Simulation summary

r2SCAN with HSE06 band edges gives Ca on Ga's site in GaAl3P4 (P-43m) (an ordered alloy, in the growth that favours it most, with chemical potentials relative to the elements of -2.4 eV for Ca and -0.81 eV for Ga) (remark: not converged with the cell's size; the defect may not keep this charge in a larger cell; not checked against measurements) a ΔEf(q = +2) with the Fermi energy at the VBM of 3.46 eV and a ΔEf(q = +1) with the Fermi energy at the VBM of 3.30 eV.

r2SCAN+rVV10 with HSE06 band edges predicts that a Sc-on-Sb substitution in stibnite S3Sb2 (4c site, 5 S neighbors, mean distance 2.70 Å, chemical potentials giving the lowest formation energy: Δμ(Sc) = -4.75 eV, Δμ(Sb) = 0 eV (elemental references)) (remark: not checked against measurements) has a ΔEf(q = +2) with the Fermi energy at the VBM of -0.18 eV, a ΔEf(q = 0) with the Fermi energy at the VBM of 0.64 eV, a ΔEf(q = -1) with the Fermi energy at the VBM of 2.15 eV, a ΔEf(q = -2) with the Fermi energy at the VBM of 3.51 eV and a defect formation energy at mid-gap of 0.64 eV.

r2SCAN with HSE06 band edges predicts that Pd at an interstitial site in YAG (Al5O12Y3) (best-case growth conditions for incorporation, μ_Pd = 0 eV with the elemental standard state as zero) (remark: a lower state may be missing; an unsure finite-size correction; not checked against measurements) has a ΔEf(q = +4) with the Fermi energy at the VBM of -1.50 eV and a ΔEf(q = +3) with the Fermi energy at the VBM of -0.77 eV.

r2SCAN with HSE06 band edges gives a Pt-on-Ga substitution in cubic ordered Ga0.75Al0.25P (P-43m, cubic) (alloy with ordered site occupancies, growth conditions best suited to forming the defect, μ_Pt − μ_Pt(elemental) = -1.29 eV, μ_Ga − μ_Ga(elemental) = -0.5 eV) (remark: not checked against measurements) a ΔEf(q = +2) with the Fermi energy at the VBM of 2.07 eV, a ΔEf(q = +1) with the Fermi energy at the VBM of 2.12 eV, a ΔEf(q = 0) with the Fermi energy at the VBM of 2.72 eV, a ΔEf(q = -1) with the Fermi energy at the VBM of 3.89 eV, a ΔEf(q = -2) with the Fermi energy at the VBM of 5.42 eV and a ΔEf(q = -3) with the Fermi energy at the VBM of 7.66 eV.

hybrid DFT (HSE06) predicts that Mn at an interstitial site in hexagonal La2O3 (P-3m1, trigonal) (Δμi = 0 for all elements, relative to the elemental phases) (remark: a lower state may be missing; an unsure finite-size correction; a hybrid suits this metal reservoir poorly; not checked against measurements) has a ΔEf(q = +5) with the Fermi energy at the VBM of -7.59 eV.

r2SCAN with HSE06 band edges gives a Pt-on-Mg substitution in orthorhombic ordered Mg0.5Zn0.5O (Pmc21, orthorhombic) (alloy with ordered site occupancies, growth conditions best suited to forming the defect, μ_Pt − μ_Pt(elemental) = 0 eV, μ_Mg − μ_Mg(elemental) = -4.79 eV) (remark: the host itself is unstable; the chemical potentials are unsure; an unsure finite-size correction; not checked against measurements) a ΔEf(q = +3) with the Fermi energy at the VBM of -0.58 eV.

r2SCAN with HSE06 band edges gives a Na-on-Ga substitution in cubic ordered Ga0.875Al0.125As (F-43m, cubic) (ordered alloy, 24g site, 4 As nearest neighbours at a mean 2.46 Å, under the growth conditions most favourable to the defect, Δμ_Na = -0.85 eV, Δμ_Ga = -0.72 eV) (remark: a lower state may be missing; not checked against measurements) a ΔEf(q = -1) with the Fermi energy at the VBM of 3.12 eV, a ΔEf(q = -2) with the Fermi energy at the VBM of 3.68 eV and a defect formation energy at mid-gap of 2.20 eV.

r2SCAN+rVV10 with HSE06 band edges predicts that a Re-on-Bi substitution in rhombohedral Bi2Se3 (R-3m, rhombohedral) (for atomic reservoirs at Δμ(Re) = 0 eV and Δμ(Bi) = 0 eV, zero being the pure element) (remark: the defect may not keep this charge in a larger cell; not checked against measurements) has a ΔEf(q = +4) with the Fermi energy at the VBM of 1.44 eV and a ΔEf(q = +3) with the Fermi energy at the VBM of 1.34 eV.

hybrid DFT (HSE06) gives a La-on-Zr substitution in ordered Hf0.5Zr0.5O2 (P21, monoclinic) (chemically ordered alloy, elemental reservoirs (Δμi = 0 for all species)) (remark: a hybrid suits this metal reservoir poorly; not checked against measurements) a ΔEf(q = +1) with the Fermi energy at the VBM of 2.88 eV.

r2SCAN with HSE06 band edges gives a Ba-on-In substitution in wurtzite InN (P63mc, hexagonal) (for atomic reservoirs at Δμ(Ba) = -2.6 eV and Δμ(In) = 0 eV, zero being the pure element) (remark: an unsure finite-size correction; not converged with the cell's size; not checked against measurements) a ΔEf(q = 0) with the Fermi energy at the VBM of 4.00 eV, a ΔEf(q = -1) with the Fermi energy at the VBM of 4.76 eV and a defect formation energy at mid-gap of 4.00 eV.

r2SCAN with HSE06 band edges gives a Ce-on-Mg substitution in Al2MgO4 spinel (Fd-3m, cubic) (for atomic reservoirs at Δμ(Ce) = 0 eV and Δμ(Mg) = 0 eV, zero being the pure element) (remark: not checked against measurements) a ΔEf(q = +2) with the Fermi energy at the VBM of -5.76 eV, a ΔEf(q = +1) with the Fermi energy at the VBM of -2.81 eV, a ΔEf(q = 0) with the Fermi energy at the VBM of 3.83 eV and a defect formation energy at mid-gap of 0.78 eV.

hybrid DFT (HSE06) gives Mn at an interstitial site in zircon-type O4SiZr (Δμi = 0 for all elements, relative to the elemental phases) (remark: a lower state may be missing; a hybrid suits this metal reservoir poorly; not checked against measurements) a ΔEf(q = 0) with the Fermi energy at the VBM of 4.38 eV and a ΔEf(q = -3) with the Fermi energy at the VBM of 23.25 eV.

r2SCAN with HSE06 band edges + a hydrogenic model with r2SCAN's band mass predicts that a Se-on-As substitution in cubic ordered AlSb0.125As0.875 (F-43m, cubic) (ordered alloy, 24g site, 4 Al nearest neighbours at a mean 2.47 Å, under the growth conditions most favourable to the defect, Δμ_Se = -1.68 eV, Δμ_As = -1.25 eV) (remark: not checked against measurements) has a ΔEf(q = 0) with the Fermi energy at the VBM of 0.86 eV.

hybrid DFT (HSE06) gives Mn at an interstitial site in α-N4Si3 (Δμi = 0 for all elements, relative to the elemental phases) (remark: a lower state may be missing; a hybrid suits this metal reservoir poorly; not checked against measurements) a ΔEf(q = -2) with the Fermi energy at the VBM of 14.31 eV.

r2SCAN+rVV10 with HSE06 band edges gives an Ir-on-In substitution in cubic ordered In0.75Al0.25As (P-43m, cubic) (alloy with ordered site occupancies, growth conditions best suited to forming the defect, μ_Ir − μ_Ir(elemental) = -1.1 eV, μ_In − μ_In(elemental) = -0.44 eV) (remark: the defect may not keep this charge in a larger cell; not checked against measurements) a ΔEf(q = +3) with the Fermi energy at the VBM of 3.06 eV and a ΔEf(q = -2) with the Fermi energy at the VBM of 5.58 eV.

hybrid DFT (HSE06) predicts that B on N's site in InAl7N8 (Cm) (an ordered alloy, on the 2a site with 4 Al neighbours at a mean 1.94 Å, with the pure elements as reservoirs) (remark: an unsure finite-size correction; not checked against measurements) has a ΔEf(q = +6) with the Fermi energy at the VBM of 0.00 eV.

hybrid DFT (HSE06) gives a Nb-on-Zr substitution in ferroelectric orthorhombic O2Zr (Δμi = 0 for all elements, relative to the elemental phases) (remark: a hybrid suits this metal reservoir poorly; not checked against measurements) a ΔEf(q = -4) with the Fermi energy at the VBM of 23.29 eV.

r2SCAN with HSE06 band edges + a hydrogenic model with r2SCAN's band mass gives H at an interstitial site in inverse spinel O4SnZn2 (P4122, tetragonal) (best-case growth conditions for incorporation, μ_H = -0.71 eV with the elemental standard state as zero) (remark: a lower state may be missing; not checked against measurements) a ΔEf(q = 0) with the Fermi energy at the VBM of 1.50 eV.

r2SCAN+rVV10 with HSE06 band edges predicts that an In-on-Mg substitution in tetragonal ordered Mg0.5Zn0.5Se (P-4m2, tetragonal) (alloy with ordered site occupancies, growth conditions best suited to forming the defect, μ_In − μ_In(elemental) = 0 eV, μ_Mg − μ_Mg(elemental) = -1.64 eV) (remark: not checked against measurements) has a ΔEf(q = +1) with the Fermi energy at the VBM of -1.67 eV, a ΔEf(q = -1) with the Fermi energy at the VBM of 4.05 eV and a defect formation energy at mid-gap of -0.20 eV.

r2SCAN+rVV10 with HSE06 band edges gives an Ir-on-Mg substitution in cubic ordered Mg0.75Cd0.25Te (P-43m, cubic) (alloy with ordered site occupancies, growth conditions best suited to forming the defect, μ_Ir − μ_Ir(elemental) = 0 eV, μ_Mg − μ_Mg(elemental) = -1.54 eV) (remark: an unsure finite-size correction; not checked against measurements) a ΔEf(q = +3) with the Fermi energy at the VBM of 1.69 eV.